Calculated properties

At the r2SCAN+SOC level, ScGa7N8 (Cm, No. 8) shows a spin-orbit-induced spin splitting in the valence band of 0.00 meV, a linear spin-splitting coefficient for holes of 0.08 eV Å and an energy separation of the spin-split conduction bands of 0.00 meV.

According to r2SCAN+SOC, BiAlGeO5 (C2/c, No. 15) has a spin-orbit-induced spin splitting in the valence band of 0.00 meV, a linear spin-splitting coefficient for holes of 0.00 eV Å, an energy separation of the spin-split conduction bands of 0.00 meV and a CB spin-splitting coefficient α of 0.00 eV Å.

At the r2SCAN+SOC level, C8H7N5O2 (P-1, No. 2) shows a spin-orbit-induced spin splitting in the valence band of 0.00 meV, a linear spin-splitting coefficient for holes of 0.00 eV Å, an energy separation of the spin-split conduction bands of 0.00 meV and a CB spin-splitting coefficient α of 0.00 eV Å.

According to r2SCAN+SOC, c-indium oxide has a spin-orbit-induced spin splitting in the valence band of 0.00 meV, a linear spin-splitting coefficient for holes of 0.00 eV Å, an energy separation of the spin-split conduction bands of 0.00 meV and a CB spin-splitting coefficient α of 0.00 eV Å.

At the r2SCAN+SOC level, Rb2BaOsO6 (R-3, No. 148) shows a spin-orbit-induced spin splitting in the valence band of 0.00 meV, a linear spin-splitting coefficient for holes of 0.00 eV Å, an energy separation of the spin-split conduction bands of 0.00 meV and a CB spin-splitting coefficient α of 0.00 eV Å.

According to r2SCAN+SOC, Rb2Al2Sb2O7 (P-3m1, No. 164) has a spin-orbit-induced spin splitting in the valence band of 0.00 meV, a linear spin-splitting coefficient for holes of 0.00 eV Å, an energy separation of the spin-split conduction bands of 0.00 meV and a CB spin-splitting coefficient α of 0.00 eV Å.

According to r2SCAN+SOC, Na4BaO3 (Cc, No. 9) has a spin-orbit-induced spin splitting in the valence band of 6 meV and an energy separation of the spin-split conduction bands of 0.00 meV.

At the r2SCAN+SOC level, KBe2(BO3)F2 (KBBF) (R32, No. 155) shows a spin-orbit-induced spin splitting in the valence band of 13 meV and an energy separation of the spin-split conduction bands of 0.00 meV.

According to r2SCAN+SOC, Li2SnI6 (P-31m, No. 162) has a spin-orbit-induced spin splitting in the valence band of 0.00 meV, a linear spin-splitting coefficient for holes of 0.00 eV Å, an energy separation of the spin-split conduction bands of 0.00 meV and a CB spin-splitting coefficient α of 0.00 eV Å.

According to r2SCAN+SOC, Ba3Pb2Cl10 (R-3m) has a spin-orbit-induced spin splitting in the valence band of 0.00 meV, a linear spin-splitting coefficient for holes of 0.00 eV Å, an energy separation of the spin-split conduction bands of 0.00 meV and a CB spin-splitting coefficient α of 0.00 eV Å.

At the r2SCAN+SOC level, Cs2TlRh3F12 (R-3m) shows a spin-orbit-induced spin splitting in the valence band of 0.00 meV, a linear spin-splitting coefficient for holes of 0.00 eV Å, an energy separation of the spin-split conduction bands of 0.00 meV and a CB spin-splitting coefficient α of 0.00 eV Å.

At the r2SCAN+SOC level, RbY2AgSe4 (Cmcm, No. 63) shows a spin-orbit-induced spin splitting in the valence band of 0.00 meV, a linear spin-splitting coefficient for holes of 0.00 eV Å, an energy separation of the spin-split conduction bands of 0.00 meV and a CB spin-splitting coefficient α of 0.00 eV Å.

According to r2SCAN+SOC, CsRbCu2Se2 (P2_1/m, No. 11) has a spin-orbit-induced spin splitting in the valence band of 0.00 meV, a linear spin-splitting coefficient for holes of 0.00 eV Å, an energy separation of the spin-split conduction bands of 0.00 meV and a CB spin-splitting coefficient α of 0.00 eV Å.

According to r2SCAN+SOC, PbSnV2O8 (C2/m, No. 12) has a spin-orbit-induced spin splitting in the valence band of 0.00 meV, a linear spin-splitting coefficient for holes of 0.00 eV Å, an energy separation of the spin-split conduction bands of 0.00 meV and a CB spin-splitting coefficient α of 0.00 eV Å.

At the r2SCAN+SOC level, chalcopyrite silver aluminum sulfide shows a spin-orbit-induced spin splitting in the valence band of 5 meV and an energy separation of the spin-split conduction bands of 0.00 meV.

At the r2SCAN+SOC level, Cs2KTlBr6 (Fm-3m, No. 225) shows a spin-orbit-induced spin splitting in the valence band of 0.00 meV, a linear spin-splitting coefficient for holes of 0.00 eV Å, an energy separation of the spin-split conduction bands of 0.00 meV and a CB spin-splitting coefficient α of 0.00 eV Å.